Calculated properties

crystal	system	theory	remark	0 K thermochemical limit for the reaction [eV]
reaction Fe(CO)$_3$(PF$_3$)(g) + e⁻ → Fe(CO)$_2$(PF$_3$)⁻(g) + CO⁺(g) + e⁻	-	PBE0-D3(BJ)//ωB97X-D3(BJ)	not checked against measurements; the double hybrid and the other functionals disagree; a ground state's spin is unsure	13.78
gas-phase dissociative ionization e⁻ + Ru(vtms)(CO)4 → Ru(CO)4 + SiMe3(vinyl)⁺ + 2 e⁻	vtms: vinyltrimethylsilane	B2GP-PLYP-D3(BJ)//ωB97X-D3(BJ)	not checked against measurements	10.53
gas-phase ion-pair formation e⁻ + Ge(OH)(iPr-amd) → Ge(iPr-amd)⁺ + OH⁻ + e⁻	iPr-amd: N,N'-diisopropylacetamidinato	ωB97M-V//ωB97X-D3(BJ)	not checked against measurements	7.91
the gas-phase ion-pair formation e⁻ + TeMe(OSiMe3) → TeMe⁻ + OSiMe3⁺ (rearranged) + e⁻	-	CCSD(T)//ωB97X-D3(BJ)	not checked against measurements	7.21